Computed values

Calculations on ScZr2Ti3N6 (C2/m) with DFT-r2SCAN yield a worst-axis resistivity scaling figure of merit ρ0 × λ of 10.1 ×10⁻¹⁶ Ω m².
Calculations on Y6Zn2Sb (Immm) with DFT-r2SCAN yield a worst-axis resistivity scaling figure of merit ρ0 × λ of 68.6 ×10⁻¹⁶ Ω m².
With DFT-r2SCAN, we obtain for Ta2NiZn3 (P6_3/mmc, no. 194) a worst-axis resistivity scaling figure of merit ρ0 × λ of 17.8 ×10⁻¹⁶ Ω m² and a spin polarisation of the current of 36 %.
With DFT-r2SCAN, we obtain for Pd2PtSn2 (Cmc2_1, no. 36) a worst-axis resistivity scaling figure of merit ρ0 × λ of 24.9 ×10⁻¹⁶ Ω m².
With DFT-r2SCAN, we obtain for Ca2MgIn3 (Fmmm) a worst-axis resistivity scaling figure of merit ρ0 × λ of 33.1 ×10⁻¹⁶ Ω m².
Calculations on CrAu5 (Amm2) with DFT-r2SCAN yield a worst-axis resistivity scaling figure of merit ρ0 × λ of 17.1 ×10⁻¹⁶ Ω m².
Calculations on Zn4Ga3Al (C2/m, no. 12) with DFT-r2SCAN yield a worst-axis resistivity scaling figure of merit ρ0 × λ of 13.5 ×10⁻¹⁶ Ω m².
Calculations on In7Bi3 (Cmmm, no. 65) with r2SCAN+rVV10 yield a worst-axis resistivity scaling figure of merit ρ0 × λ of 16.5 ×10⁻¹⁶ Ω m².
With DFT-r2SCAN, we obtain for LaPd2GaSi (P4/nmm) a worst-axis resistivity scaling figure of merit ρ0 × λ of 19.7 ×10⁻¹⁶ Ω m².
With DFT-r2SCAN, we obtain for Ti3Ta2C4 (C2/m, no. 12) a worst-axis resistivity scaling figure of merit ρ0 × λ of 29.9 ×10⁻¹⁶ Ω m².
Calculations on Pt (I4/mmm, no. 139) with DFT-r2SCAN yield a worst-axis resistivity scaling figure of merit ρ0 × λ of 4.12 ×10⁻¹⁶ Ω m².
Calculations on Rh2VGe (Pmmn, no. 59) with DFT-r2SCAN yield a worst-axis resistivity scaling figure of merit ρ0 × λ of 28.0 ×10⁻¹⁶ Ω m².
With DFT-r2SCAN, we obtain for La4CoNi (P2_1/m, no. 11) a worst-axis resistivity scaling figure of merit ρ0 × λ of 64.7 ×10⁻¹⁶ Ω m².
Calculations on BaRh2P4 (I4/mmm, no. 139) with DFT-r2SCAN yield a worst-axis resistivity scaling figure of merit ρ0 × λ of 25.6 ×10⁻¹⁶ Ω m².
Calculations on AgZn (Cmcm, no. 63) with DFT-r2SCAN yield a worst-axis resistivity scaling figure of merit ρ0 × λ of 10.4 ×10⁻¹⁶ Ω m².
With DFT-r2SCAN, we obtain for FeNi2Rh (I-4m2, no. 119) a worst-axis resistivity scaling figure of merit ρ0 × λ of 9.81 ×10⁻¹⁶ Ω m² and a spin polarisation of the current of 49 %.
Calculations on Y2RhSnSi (C2/m) with DFT-r2SCAN yield a worst-axis resistivity scaling figure of merit ρ0 × λ of 47.1 ×10⁻¹⁶ Ω m².
With DFT-r2SCAN, we obtain for Ti6RhSn2 (P-62m) a worst-axis resistivity scaling figure of merit ρ0 × λ of 56.3 ×10⁻¹⁶ Ω m².
Calculations on ZrF (R-3m, no. 166) with r2SCAN+rVV10 yield a worst-axis resistivity scaling figure of merit ρ0 × λ of 137 ×10⁻¹⁶ Ω m².
Calculations on Y4Ni3Ge8 (Pmm2, no. 25) with DFT-r2SCAN yield a worst-axis resistivity scaling figure of merit ρ0 × λ of 57.9 ×10⁻¹⁶ Ω m².
Calculations on Ti4Pd3Al2 (C2/m, no. 12) with DFT-r2SCAN yield a worst-axis resistivity scaling figure of merit ρ0 × λ of 27.1 ×10⁻¹⁶ Ω m².
With DFT-r2SCAN, we obtain for BaLa2MgCo (P4/mmm, no. 123) a worst-axis resistivity scaling figure of merit ρ0 × λ of 23.5 ×10⁻¹⁶ Ω m².
Calculations on Mg2GaSi (P2_1/m, no. 11) with DFT-r2SCAN yield a worst-axis resistivity scaling figure of merit ρ0 × λ of 28.5 ×10⁻¹⁶ Ω m².
With DFT-r2SCAN, we obtain for LaPd5 (P6/mmm, no. 191) a worst-axis resistivity scaling figure of merit ρ0 × λ of 15.3 ×10⁻¹⁶ Ω m².
With DFT-r2SCAN, we obtain for Ag2HfSn (P4/mmm) a worst-axis resistivity scaling figure of merit ρ0 × λ of 29.5 ×10⁻¹⁶ Ω m².
With DFT-r2SCAN, we obtain for Sr4Pd3Cu (Pmm2, no. 25) a worst-axis resistivity scaling figure of merit ρ0 × λ of 32.1 ×10⁻¹⁶ Ω m².
Calculations on LaAg6Si2 (P4/mmm) with DFT-r2SCAN yield a worst-axis resistivity scaling figure of merit ρ0 × λ of 17.1 ×10⁻¹⁶ Ω m².
With DFT-r2SCAN, we obtain for ScHfIr4Si2 (Amm2) a worst-axis resistivity scaling figure of merit ρ0 × λ of 24.2 ×10⁻¹⁶ Ω m².
Calculations on NbRh6Pt2 (C2/m) with DFT-r2SCAN yield a worst-axis resistivity scaling figure of merit ρ0 × λ of 10.4 ×10⁻¹⁶ Ω m².
Calculations on HfZrAu4 (P4/mmm, no. 123) with DFT-r2SCAN yield a worst-axis resistivity scaling figure of merit ρ0 × λ of 40.4 ×10⁻¹⁶ Ω m² and a spin polarisation of the current of 19 %.
With DFT-r2SCAN, we obtain for V2RuB2 (Cmmm, no. 65) a worst-axis resistivity scaling figure of merit ρ0 × λ of 10.2 ×10⁻¹⁶ Ω m².
Calculations on ScTiAl (P63/mmc) with DFT-r2SCAN yield a worst-axis resistivity scaling figure of merit ρ0 × λ of 35.9 ×10⁻¹⁶ Ω m² and a spin polarisation of the current of -21 %.